First-principles data

Formula, Symmetry, System, Theory, Result
Y3ZnN, P4/mmm, -, SCAN+rVV10, density of states within about 0.2 eV of the Fermi level 0.902 states/eV per atom
BiCoLa₄Sb, Amm2, uniaxially strained by +3% along [100], r2SCAN+rVV10, "density of states within about 0.2 eV of the Fermi level 0.668 states/eV per atom; energy relative to the unstrained cell 8.299 meV/atom; uniaxial stress, positive in tension 2.788 GPa"
TlIr₂Sc₄, R3̄m, -, DFT-HSE06, density of states within about 0.2 eV of the Fermi level 0.365 states/eV per atom
Co₆VGe, P4/mmm, "(001) in-plane biaxial strain of -1.5%, no out-of-plane cell relaxation", DFT-PBEsol, "density of states within about 0.2 eV of the Fermi level 1.210 states/eV per atom; spin polarisation near the Fermi level -40.94 %; largest spin moment on one atom 1.400 μB; energy relative to the unstrained cell 7.935 meV/atom; mean in-plane stress, positive in tension -8.166 GPa"
PtIrGe₂Si₂, R3̄m, under biaxial strain of +1.2% in the (0001) plane, TM, density of states within about 0.2 eV of the Fermi level 0.222 states/eV per atom
Mn₂PdFeN, P4/mmm, -, DFT (LDA), density of states within about 0.2 eV of the Fermi level 1.239 states/eV per atom; spin polarisation near the Fermi level 3.47 %; largest spin moment on one atom 2.243 μB
Al₃NiHf₂, R3̄m, -, DFT (LDA), density of states within about 0.2 eV of the Fermi level 0.894 states/eV per atom; shear modulus (Hill average) 96.16 GPa; Young's modulus (Hill average) 238.4 GPa; elastic constant C11 283.2 GPa; elastic constant C12 76.86 GPa; elastic constant C13 91.31 GPa
AlMn₃Ta₂, P4/mmm, -, DFT (LDA), density of states within about 0.2 eV of the Fermi level 1.004 states/eV per atom; spin polarisation near the Fermi level -69.95 %; largest spin moment on one atom 0.810 μB
Cr3Ti4, I4/mmm, -, optPBE-vdW, density of states within about 0.2 eV of the Fermi level 1.626 states/eV per atom
Ga₄ZnMn₅, P4/mmm, under biaxial strain of +1.6% in the (001) plane, DFT-r2SCAN, density of states within about 0.2 eV of the Fermi level 0.505 states/eV per atom; spin polarisation near the Fermi level -35.58 %; largest spin moment on one atom 3.085 μB
WCr4, I4/m, -, DFT-r2SCAN, density of states within about 0.2 eV of the Fermi level 0.618 states/eV per atom
BaCa2Cu2Ga2, R-3m, -, r2SCAN+D3(BJ), density of states within about 0.2 eV of the Fermi level 0.697 states/eV per atom
MgGaCuPt, F4̄3m, -, DFT-r2SCAN, density of states within about 0.2 eV of the Fermi level 0.284 states/eV per atom; mean Fermi velocity 11.21 10⁵ m/s
Ru₃MnSc₂, P3̄m1, -, mBEEF, density of states within about 0.2 eV of the Fermi level 0.841 states/eV per atom; spin polarisation near the Fermi level 36.27 %; largest spin moment on one atom 3.583 μB
IrFe₅Si₂, P4̄m2, -, AM05, density of states within about 0.2 eV of the Fermi level 0.553 states/eV per atom; spin polarisation near the Fermi level -12.70 %; largest spin moment on one atom 2.626 μB
NiCoFe₂B₄, Amm2, -, DFT-PBEsol, density of states within about 0.2 eV of the Fermi level 0.378 states/eV per atom; spin polarisation near the Fermi level -11.31 %; largest spin moment on one atom 0.714 μB